1. In₃₂Sb₂Te₁₅S₃₁ in P1, triclinic: HSEsol volume 31.1 Å³ per atom
2. Zr2IrPd2Cd2 in I4/mmm: DFT-r2SCAN volume 18.2 Å³ per atom